DFT results

| Compound | Method | r2SCAN electron-phonon coupling strength |
|---|---|---|
| Ti3GeC2 MAX phase | linear response in r2SCAN | 0.27 |